{"compound": "trigonal ordered Ba0.5Ca0.5", "space_group": "P-3m1, trigonal", "method": "HSE03+SOC", "D(E) averaged from about 0.2 eV below to about 0.2 eV above E_F [states/eV per atom]": 1.282}
{"compound": "orthorhombic NiAgAl intermetallic", "space_group": "Cmcm, orthorhombic", "method": "AM05", "D(E) averaged from about 0.2 eV below to about 0.2 eV above E_F [states/eV per atom]": 0.420}
{"compound": "rhombohedral RbCO3", "space_group": "R-3c, rhombohedral", "system": "in the unit cell of CsCO3", "method": "HISS", "remark": "doubtful: the average over energy may be far from the value at the Fermi level itself, and can even change the other way", "D(E) averaged from about 0.2 eV below to about 0.2 eV above E_F [states/eV per atom]": 1.114}
{"compound": "trigonal Ga3AlN3As", "space_group": "P3m1, trigonal", "system": "shear strain of +1.2% between the [1-100] and [11-20] directions", "method": "HSE06", "D(E) averaged from about 0.2 eV below to about 0.2 eV above E_F [states/eV per atom]": 0.046, "energy difference ΔE with respect to the unstrained lattice [meV/atom]": 0.549, "shear stress [GPa]": 1.081}
{"compound": "CmNi2", "space_group": "Fd-3m", "method": "LDA (VWN)", "D(E) averaged from about 0.2 eV below to about 0.2 eV above E_F [states/eV per atom]": 0.475, "maximum atom-resolved spin moment [μB]": 6.435}
{"compound": "RbLiZnF6", "space_group": "P312", "method": "HSE03", "D(E) averaged from about 0.2 eV below to about 0.2 eV above E_F [states/eV per atom]": 0.990}
{"compound": "A15 V3Si", "space_group": "Pm-3n", "system": "+1.6% uniaxial strain along [111]", "method": "PBEsol", "D(E) averaged from about 0.2 eV below to about 0.2 eV above E_F [states/eV per atom]": 1.487, "energy difference ΔE with respect to the unstrained lattice [meV/atom]": 1.208, "uniaxial normal stress (compression negative) [GPa]": 2.662}
{"compound": "tetragonal TiRu5Al4 intermetallic", "space_group": "P4/mmm, tetragonal", "method": "revTPSS", "D(E) averaged from about 0.2 eV below to about 0.2 eV above E_F [states/eV per atom]": 0.751}
{"compound": "HfNi2P2", "space_group": "P-3m1", "method": "HSE06", "remark": "doubtful: the average over energy may be far from the value at the Fermi level itself, and can even change the other way", "D(E) averaged from about 0.2 eV below to about 0.2 eV above E_F [states/eV per atom]": 0.380}
{"compound": "tetragonal yttrium zirconium carbide YZrC2", "space_group": "P4/mmm, tetragonal", "system": "in the unit cell of YZrN2", "method": "PBEsol", "D(E) averaged from about 0.2 eV below to about 0.2 eV above E_F [states/eV per atom]": 0.380, "average electron speed at the Fermi level [10⁵ m/s]": 6.758, "Drude plasma energy ħω_p averaged over directions [eV]": 6.099, "free-carrier plasma energy in the ab plane [eV]": 6.145, "Drude ħω_p (c-axis component) [eV]": 6.006, "direction-averaged ρλ [10⁻¹⁶ Ω m²]": 9.354}
{"compound": "SrLaZn2Sb2", "space_group": "P-3m1", "system": "on the lattice of SrLaCu2Sb2", "method": "HSE06", "D(E) averaged from about 0.2 eV below to about 0.2 eV above E_F [states/eV per atom]": 0.440}
{"compound": "orthorhombic Ni2PtAl3 intermetallic", "space_group": "Cmmm, orthorhombic", "system": "in the unit cell of Ni2CuAl3", "method": "HSE06", "D(E) averaged from about 0.2 eV below to about 0.2 eV above E_F [states/eV per atom]": 0.275}
{"compound": "CrTiSiC3", "space_group": "P3m1", "system": "on the lattice of WTiSiC3", "method": "r2SCAN", "D(E) averaged from about 0.2 eV below to about 0.2 eV above E_F [states/eV per atom]": 0.163, "spin polarization P close to the Fermi level [%]": 99.67, "maximum atom-resolved spin moment [μB]": 1.971}
{"compound": "rhombohedral palladium silicide Pd3Si2", "space_group": "R-3m, rhombohedral", "method": "PBEsol", "D(E) averaged from about 0.2 eV below to about 0.2 eV above E_F [states/eV per atom]": 0.474}
{"compound": "rhombohedral In5N2PAs2", "space_group": "R3m, rhombohedral", "method": "HSE06", "D(E) averaged from about 0.2 eV below to about 0.2 eV above E_F [states/eV per atom]": 0.085}
{"compound": "delta′-NbN", "space_group": "P63/mmc, hexagonal", "system": "ε_biax = +1% in the (11-20) plane, all other strains zero", "method": "LDA", "D(E) averaged from about 0.2 eV below to about 0.2 eV above E_F [states/eV per atom]": 0.204, "average electron speed at the Fermi level [10⁵ m/s]": 4.694, "energy difference ΔE with respect to the unstrained lattice [meV/atom]": 4.914, "average in-plane normal stress (+ tensile, − compressive) [GPa]": 8.286}